W5Si3 (I4/mcm), 0.2 at.% excess Si; PBEsol + transition-state theory with r2SCAN vibrations (remark: the same calculation in r2SCAN missed its lab check on diffusion in compounds; leaves out a mechanism that could be faster; a lower path may exist); Ea of W net-transport diffusivity (not tracer) at 300 °C, ⊥ c: 4.43 eV; log10[D_W (cm² s⁻¹)] for net mass transport, not tracer diffusion, at 100 °C, ⊥ c: -62.4; log10[D_W (cm² s⁻¹)] for net mass transport, not tracer diffusion, at 300 °C, ⊥ c: -41.8; log10[D_W (cm² s⁻¹)] for net mass transport, not tracer diffusion, at 400 °C, ⊥ c: -36.0
Al5W (P6322), stoichiometric composition; r2SCAN + transition-state theory with r2SCAN vibrations (remark: this method missed its lab check on diffusion in compounds; a lower path may exist); local Arrhenius slope −kB ∂ln D/∂(1/T) at 300 °C for net-transport, non-tracer D of W along c: 5.34 eV; base-10 logarithm of the net-transport diffusion coefficient of tungsten along [001], as distinct from its tracer value, in cm²/s at 100 °C: -71.1; base-10 logarithm of the net-transport diffusion coefficient of tungsten along [001], as distinct from its tracer value, in cm²/s at 300 °C: -46.0; base-10 logarithm of the net-transport diffusion coefficient of tungsten along [001], as distinct from its tracer value, in cm²/s at 400 °C: -39.0; pre-exponential factor of the net-transport (non-tracer) diffusion coefficient of W along the c axis: 10 cm²/s; activation volume for net-transport (non-tracer) diffusion of W along the c axis: 0.46 atomic volumes